Y3Ag4 (space group I4/mmm) by DFT (r2SCAN) → mean Bader charge (Y) 1.34 e, mean Bader charge (Ag) -0.95 e
C10H18AgN3O6 (space group P-1) by r2SCAN+rVV10 → electrons per atom (filled shells, N 2p) 3.3, band centre from the valence band top (filled shells, N 2p) -6.19 eV, electrons per atom (filled shells, H 1s) 0.5, band centre from the valence band top (filled shells, H 1s) -6.22 eV
Fe12Ge3As2 (space group R32) by r2SCAN+SOC → magnetic anisotropy constant -0.81 MJ/m³, magnetic anisotropy energy -0.093 meV per magnetic atom, spin magnetisation 1.71 T
Ca2Eu2BiAsO (space group I4mm) by hybrid DFT (HSE06) → computed least direct gap 0.65 eV